DFT results

Task: estimate the scalar-relativistic LDA result for an isolated neutral Se–Pt atom pair (state: lowest found, energy reference: free atoms) (remark: not checked against measurements; lacks spin-orbit coupling, which matters here).
Answer: interaction energy (1.8 Å apart) -2.472 eV and interaction energy (2 Å apart) -5.045 eV

Q: What does r2SCAN + a Boltzmann size-effect model give for cubic Ag (#225) ((111) single crystal, transport along [10-1], fully diffuse surface scattering (p = 0))?
A: The thin-film resistivity at 295 K (5 nm thick) is 7.60 μΩ cm, the thin-film resistivity at 295 K (10 nm thick) is 4.92 μΩ cm and the thin-film resistivity at 295 K (20 nm thick) is 3.44 μΩ cm.